Computed values

formula  system  method  remark  result
Pca2₁ Hf0.5Zr0.5O2 with Y on 12.5% and Mo on 6.25% of the cation sites  stress-free, one quasi-random Hf13Zr13Y4Mo2O64 cell  PBEsol  not checked against measurements  tr(ε∞)/3 5.44
Pb-substituted Si3Ge (P-4m2, 12.5% of the Ge sublattice, dopant concentration 1.5×10²¹ cm⁻³)  ordered alloy, periodic array of neutral dopants, at the undoped r2SCAN lattice, no spin-orbit coupling  r2SCAN  not checked against measurements  scattering potential of the dopant for conduction electrons (product of cell volume and r.m.s. matrix element, wave vector change 1.14 Å⁻¹, 0.20 eV from the band edge) 48 eV Å³
clean AlAs(001)-c(4×4)β  reaction HCl(g) → Cl* + H* (dissociative adsorption) at the two atoms of one dimer (bare As and bare As), the dimer is the middle one of its block, 1.28 nm² cell  r2SCAN+rVV10  its k-points omit Γ, so the gap may be too wide  highest occupied level of the slab relative to the vacuum level before the reaction -5.33 eV; pre-reaction slab LUMO (vs. vacuum) -4.15 eV
zircon-type HfSiO4  Co(i), with the pure elements as reservoirs  HSE06  a lower state may be missing; a hybrid suits this metal reservoir poorly; not checked against measurements  formation energy with the Fermi level at midgap 2.54 eV; favored charge state for the Fermi level at the gap center 1 e; formation energy in the +3 charge state with the Fermi level at the valence band maximum -5.33 eV; formation energy in the +2 charge state with the Fermi level at the valence band maximum -4.22 eV; formation energy in the +1 charge state with the Fermi level at the valence band maximum -1.08 eV; formation energy in the 0 charge state with the Fermi level at the valence band maximum 4.58 eV